hybrid DFT (HSE06) gives a substitutional Mo impurity (MoC) in cubic diamond (carbon) (charge +1, spin 1/2, about C2v symmetry, nucleus: C with 4 C at 1.54 to 1.56 Å, 2.94 Å from the atom with the most spin, mean of 4 alike) a smallest-magnitude principal value of the ¹³C hyperfine tensor of 0.00 MHz, a middle principal component of the carbon-13 HFC tensor (ordered by magnitude) of 0.20 MHz, a principal ¹³C hyperfine coupling constant of largest magnitude of 2.44 MHz and a core-polarization correction to the ¹³C Fermi-contact hyperfine coupling of 0.06 MHz.